First-principles data

r²SCAN+rVV10 predicts that the etch step (*Si)2(*SiH)Si(OH) + H2O2(g) → (*Si)2Si(OH)2 + *SiH(OH) (H2O2 breaking the Si-Si dimer bond) on (2×1) Si(100) with H on every dimer atom, one each (cell area 1.18 nm²) has a zero-point correction to the adsorption energy before reaction of 0.07 eV and a zero-point correction to the reaction energy (from the separated reactants to the product) of 0.07 eV.